Calculated properties

r²SCAN predicts that Pb2Pa2O7 (Cmmm) (gap: HSE06, wavelength: 589, thickness: 500) has a theoretical Kane energy of the transition across the least direct gap of 0.00 eV.
r²SCAN+U predicts that tetragonal Cr₂CuO₄ (I4₁/amd, No. 141) has a theoretical Kane energy of the transition across the least direct gap of 0.00 eV, a theoretical height of the onset of absorption above the band gap of 0.17 eV, a birefringence at 589 nm of 0.250 and a refractive index at 589 nm of 1.86.
r²SCAN gives zinc-blende TeZn (gap: G0W0, wavelength: 589, thickness: 100) a theoretical Kane energy of the transition across the least direct gap of 15.00 eV.
r²SCAN predicts that CdCu₂S₂Se₂Sn (C2, No. 5) has a theoretical Kane energy of the transition across the least direct gap of 2.41 eV.
r²SCAN gives S₃Sb₄Se₃ (Pmc2₁, No. 26) a theoretical Kane energy of the transition across the least direct gap of 0.02 eV.
r²SCAN+rVV10 gives Ga₂GeTe (I-42d, No. 122) (gap: G0W0, wavelength: 248, thickness: 500) a theoretical Kane energy of the transition across the least direct gap of 11.50 eV.
r²SCAN+rVV10 gives SbSe2 (Cmc21) a theoretical Kane energy of the transition across the least direct gap of 1.05 eV and a theoretical height of the onset of absorption above the band gap of 0.07 eV.
r²SCAN predicts that Al₂O₇Si₂ (C2/c, No. 15) (gap: G0W0, wavelength: 308, thickness: 500) has a theoretical Kane energy of the transition across the least direct gap of 0.00 eV.
r²SCAN predicts that AgIn5Se8 (P-42m) has a theoretical Kane energy of the transition across the least direct gap of 2.56 eV.
r²SCAN predicts that rutile GeO₂ (P4₂/mnm, No. 136) (gap: HSE06, wavelength: 589, thickness: 500) has a theoretical Kane energy of the transition across the least direct gap of 0.00 eV.
r²SCAN gives Cu₂S₅Sr₂Zr (C2/m, No. 12) a theoretical Kane energy of the transition across the least direct gap of 0.02 eV.
r²SCAN+rVV10 gives AlInN₂ (Pna2₁, No. 33) a theoretical Kane energy of the transition across the least direct gap of 8.54 eV.
r²SCAN predicts that AcGaO3 (Pm-3m) (gap: HSE06, wavelength: 365, thickness: 500) has a theoretical Kane energy of the transition across the least direct gap of 8.10 eV.
r²SCAN gives CrMn₂O₄ (C2/c, No. 15) a theoretical Kane energy of the transition across the least direct gap of 0.05 eV.
r²SCAN+U predicts that CuO₁₁V₄ (Cm, No. 8) has a theoretical Kane energy of the transition across the least direct gap of 0.57 eV, a theoretical height of the onset of absorption above the band gap of 0.31 eV, a birefringence at 589 nm of 0.192 and a refractive index at 589 nm of 3.09.
r²SCAN+U gives spinel CdFe₂O₄ a theoretical Kane energy of the transition across the least direct gap of 0.04 eV, a theoretical height of the onset of absorption above the band gap of 0.08 eV, a birefringence at 589 nm of 0.006 and a refractive index at 589 nm of 2.56. When it is measured, the refractive index is 2.39 (at 589 nm).
r²SCAN+rVV10 predicts that Cu₂GeS₂Te₂Zn (C2, No. 5) has a theoretical Kane energy of the transition across the least direct gap of 2.25 eV.
r²SCAN gives monoclinic O₄WZn (gap: HSE06, wavelength: 589, thickness: 500) a theoretical Kane energy of the transition across the least direct gap of 0.41 eV.
r²SCAN+U predicts that As₆Ba₂Cu₇O₂₄ (P-1, No. 2) has a theoretical Kane energy of the transition across the least direct gap of 0.00 eV, a theoretical height of the onset of absorption above the band gap of 0.17 eV, a birefringence at 589 nm of 0.233 and a refractive index at 589 nm of 2.18.
r²SCAN predicts that Sr2MgWO6 (I4/m) (gap: own, wavelength: 532, thickness: 500) has a theoretical Kane energy of the transition across the least direct gap of 0.00 eV.
r²SCAN gives P₆Sn₂Sr₅ (Pbam, No. 55) a theoretical Kane energy of the transition across the least direct gap of 0.10 eV.
r²SCAN+rVV10 gives GaInS₃ (P6₁, No. 169) a theoretical Kane energy of the transition across the least direct gap of 1.57 eV.
r²SCAN gives Cd3Te2S (P3m1) a theoretical Kane energy of the transition across the least direct gap of 2.35 eV.
r²SCAN+U predicts that GaCrTeO6 (P42nm) (gap: HSE06, wavelength: 589, thickness: 500) has a theoretical Kane energy of the transition across the least direct gap of 0.00 eV.
r²SCAN+rVV10 predicts that CuMnInSe3 (P-4) has a theoretical Kane energy of the transition across the least direct gap of 1.17 eV.
r²SCAN gives La₂O₅Zn₂ (Pnma, No. 62) (gap: HSE06, wavelength: 589, thickness: 500) a theoretical Kane energy of the transition across the least direct gap of 0.00 eV.
r²SCAN+U gives Ge₂O₆V (C2/c, No. 15) a theoretical Kane energy of the transition across the least direct gap of 0.10 eV, a theoretical height of the onset of absorption above the band gap of 0.09 eV, a birefringence at 589 nm of 0.262 and a refractive index at 589 nm of 2.07.
r²SCAN+D4 gives Te₃Y₂ (Fddd, No. 70) a theoretical Kane energy of the transition across the least direct gap of 0.00 eV.
r²SCAN+rVV10 predicts that Cu₂Ga₂S₃Te (C2, No. 5) (gap: HSE06, wavelength: 589, thickness: 500) has a theoretical Kane energy of the transition across the least direct gap of 1.71 eV.
r²SCAN predicts that KNaSe (Pnma, No. 62) has a theoretical Kane energy of the transition across the least direct gap of 2.47 eV.
r²SCAN predicts that Cd3Al2Ge3O12 (Ia-3d) (gap: HSE06, wavelength: 589, thickness: 500) has a theoretical Kane energy of the transition across the least direct gap of 0.00 eV.
r²SCAN+rVV10 predicts that AgBr₆Rb₂Rh (P-3m1, No. 164) has a theoretical Kane energy of the transition across the least direct gap of 0.00 eV.